We ran DFT (r2SCAN) on Ga on the Co site (next to 6 Co and 6 Cu) in Co2Cu3Pt3 (R3m) (dopant: Ga, 12.5%) and found that its density of states within about 0.4 eV of the Fermi level is 0.713 states/eV per atom, its spin polarisation near the Fermi level is -25.78 %, its net spin moment of the cell is 14.02 μB and its largest spin moment on one atom is 2.095 μB.

When a neutral Te vacancy defect (site 5 of 7) in Mo2STe7W2 (P3m1) (36-atom cell, chemical potentials of the pure elements) is calculated with DFT (PBEsol) (remark: doubtful: it includes the strain energy of another functional's geometry), the defect formation energy is 2.11 eV.

When AgS4SrTa (P21/m) is calculated with GAM, the volume is 27.7 Å³ per atom.

When a neutral Se vacancy defect (4-fold site) in Cr3Se4 (P-1) (supercell of 28 atoms) is calculated with DFT (PBEsol), the mean outward shift of the defect site's first shell of neighbours is 0.020 Å and the largest shift of a host atom is 0.118 Å.

We ran DFT (r2SCAN) on a (110) slab of Ag3Au2Cu2 (Cmmm) (12.0-Å-thick slab) and found that its surface energy is 1.19 J/m².

When a (100) slab of Bi4MgSr2Zn (I-4m2) (11.4-Å-thick slab) is calculated with DFT-LDA, the surface energy is 0.80 J/m².

We ran DFT (PBEsol) on Li substituting for Mn in MnN (I4/mmm) (1 in 16) and found that its density of states within about 0.4 eV of the Fermi level is 0.524 states/eV per atom, its spin polarisation near the Fermi level is 1.20 %, its net spin moment of the cell is 4.432 μB and its largest spin moment on one atom is 2.749 μB.

We ran hybrid DFT (HSE06) on a (110) slab of Pt5Ti3 (P4/mmm) (4.7-Å-thick slab) (remark: doubtful: it includes the strain energy of another functional's geometry) and found that its surface energy is 1.66 J/m².

When the (10-10) surface of Li3NdBi2 (P-3m1) (4.0 Å film) is calculated with rMS-RPBEl (remark: doubtful), the spin polarisation near the Fermi level is 79.76 %.

We ran r2SCAN+rVV10 on LiS2Y (I41/amd) and found that its energy of formation is -2.20 eV per atom.

When CsBiSSe (R3m) is calculated with DFT (PBEsol), the volume is 31.3 Å³ per atom.

When a (100) slab of CoNi5Rh4 (C2/m) (12.8-Å-thick slab) is calculated with DFT (r2SCAN), the surface energy is 2.33 J/m².